excess hydrogen atom in a-Ti60Ni40, averaged over supercells, no ZPE correction by DFT (r2SCAN) (remark: this method missed its lab check on diffusion barriers; for H in metallic glasses such barriers are mostly above the measured ones; a learned potential made the glass) → activation energy of permeation (per atom, from H2 gas) -0.16 eV, activation energy of diffusion 0.64 eV